Calculated properties

With rev-vdW-DF2, we obtain for Mo substituting for Re in ReNCl4 [I4] (1 in 4) a substitution energy of 0.0 eV.
Calculations on a P substitutional on Se (P_Se) (site 4 of 4) in Mo4S3Se4Te [Pm, #6] (site fraction 1/8) with DFT (PBE) (remark: doubtful: it includes the strain energy of another functional's geometry) yield a substitution energy of 1.2 eV.
With DFT (PBEsol), we obtain for a P substitutional on Se (P_Se) in GeSb2Se2Te2 [R-3m, #166] (site fraction 1/8) a substitution energy of 0.8 eV.
Calculations on Zn substituting for Mg in LaMg2Al3 [P6/mmm] (1 in 12) with DFT (PBE) (remark: doubtful: it includes the strain energy of another functional's geometry) yield a substitution energy of -0.3 eV.
Calculations on Se substituting for As (next to 4 In) in In3Ga3P4As2 [P3m1] (1 in 6) with PBE+D3 (remark: doubtful: it includes the strain energy of another functional's geometry) yield a substitution energy of -0.2 eV.
Calculations on In substituting for Hf in HfSnO4 [Cmmm] (under -0.8% of biaxial strain in the (010) plane ({110} on the underlying tetragonal axes), 1 in 4) with DFT (PBE) (remark: doubtful: it includes the strain energy of another functional's geometry) yield a substitution energy of 7.8 eV.
Calculations on an In substitutional on Mg (In_Mg) in Al2MgS2Se2 [R-3m, #166] ((0001) biaxial strain ε_∥ = -2.4% (ordered-cell indexing), 1 of 4 sublattice sites) with SevenNet-0 (machine-learned potential) (remark: doubtful: it includes the strain energy of another functional's geometry) yield a substitution energy of 1.9 eV.
Calculations on a Br substitutional on Se (Br_Se) in Pt2S2SeTe [Pm, #6] (site fraction 1/4) with PET-MAD-S 1.6 (machine-learned potential) (remark: doubtful: it includes the strain energy of another functional's geometry) yield a substitution energy of 0.5 eV.
With PET-MAD-S 1.6+D3(BJ) (machine-learned potential), we obtain for P substituting for S (site 3 of 3) in W2S3Te [P3m1] (1 in 12) a substitution energy of 1.4 eV.
Calculations on Y substituting for Hf (site 2 of 3) in Hf3ZrS7Se [P1] (1 in 6) with DFT (PBEsol) (remark: doubtful: it includes the strain energy of another functional's geometry) yield a substitution energy of 0.4 eV.
With DFT (PBE), we obtain for a Bi substitutional on Sn (Bi_Sn) in HfSnS4 (hafnium tin sulfide) [P-3m1, #164] (site fraction 1/4) (remark: doubtful: it includes the strain energy of another functional's geometry) a substitution energy of 1.2 eV.
With DFT (r2SCAN), we obtain for Ga substituting for Si in WSiC2 [R3m] (1 in 7) a substitution energy of 0.8 eV.